| compound | symmetry | system | functional | remark | result |
|---|---|---|---|---|---|
| pseudomorphic Al film on monolayer MoS₂ | - | 2 monolayers | r²SCAN+rVV10 | - | work function 4.25 eV; shortest distance from the first layer to substrate S 2.41 Å; Bader charge per atom of the first layer 0.31 e; magnitude of the top layer's Hirshfeld spin moment per atom 0.00 μB |
| gaseous BS | - | name: boron monosulfide | ωB97X-D3(BJ) | - | B-S distance 1.605 Å |
| (3-aminopropyl)triethoxysilane adsorbed on Ru(0001), with a quarter layer of O in hcp hollows (2×2) | - | coverage 0.57 per nm², intact | r²SCAN+rVV10 | - | shortest bond from adsorbate O to surface Ru 2.42 Å; shortest bond from adsorbate N to surface Ru 2.25 Å; largest change in Si-O bond length on adsorption 0.038 Å; largest change in C-O bond length on adsorption 0.038 Å; largest change in C-N bond length on adsorption 0.025 Å |
| CH₄-adsorbed slab of hydroxylated β-Ga₂O₃(010) with 5.8 terminal OH and 5.8 bridging OH per nm² | - | coverage 0.73 per nm², intact | HSE06-D3//r²SCAN+rVV10 | not checked against measurements | adsorption energy (negative if bound) -0.24 eV |
| P21/c Hf₀.₅Zr₀.₅O₂ with 3.12% of the cations replaced by Ge and 3.12% by Ti | - | stress-free, one quasi-random Hf15Zr15GeTiO64 cell | r²SCAN+rVV10 | - | effective coordination number of Ti 5.5; mean bond length of Ti 1.995 Å; effective coordination number of O 3.4; mean bond length of O 2.118 Å |
| solid Al(C4H11N)(Me)Cl2 (C4H11N has SMILES CC(C)(C)N) | - | molecular crystal, space group P212121, 4 formula units per primitive cell | r²SCAN+rVV10//rev-vdW-DF2 | the same calculation in rev-vdW-DF2 missed its lab check on differences between like compounds | static sublimation energy (no vibrations) 116.1 kJ/mol; sublimation enthalpy at 298 K 111.1 kJ/mol |
| wz-GaN with a cation-site Sc concentration of 25% | - | (0001) film at +2% biaxial strain, one quasi-random Ga36Sc12N48 cell | LDA | not checked against measurements | lattice constant a 3.304 Å; lattice constant c 5.049 Å |
| the gas-phase dissociative electron attachment e⁻ + CFClBrI → CClBrI + F⁻ | - | - | ωB97M-V//ωB97X-D3(BJ) | not checked against measurements | thermochemical threshold energy at 0 K 1.10 eV |
| AsH₃/RuAl(110) adsorption system with a bare substrate | - | coverage 1.00 per nm², reacted: split into AsH (on Al and Ru) and 2 × H (on Ru), 2 As-H bonds opened | vdW-DF2 | the same calculation in r2SCAN+rVV10 missed its lab check; other products may be lower | reactive adsorption energy from the gas (negative if exothermic) -2.13 eV |
| Mo (molybdenum) | Im3̄m, cubic | silver impurity atom on the (110) facet, unreconstructed, with the step along [1-11], on the vicinal (5 4 -1) surface with terraces 11.5 Å wide, one Ag per 8.1 Å of step, relative to Ag in place of a top-layer Mo atom in the terrace's middle | r²SCAN+rVV10 on rescaled PBEsol geometries | not checked against measurements | site energy (in place of a step-edge Mo atom) -0.37 eV; site energy (in place of a top-layer Mo atom at the step's foot) 0.88 eV; site energy (attached to the step as an adatom, with the extra Mo atom at the bulk's energy) -0.54 eV; site energy (as an adatom on the terrace, with the extra Mo atom at the bulk's energy) -0.11 eV |
| gaseous TaCl2(OEt)⁺ | - | doublet, cation of: dichloro(ethoxo)tantalum | ωB97X-D3(BJ) | - | zero-point energy 1.997 eV |
| initially bare monoclinic ZrO2(-111), after replacing 1.5 O per nm² by 2 F each | - | 1.33 nm² cell | r²SCAN+rVV10 | - | shift of the vacuum level from the unmodified surface (against the potential deep in the slab) 0.13 eV |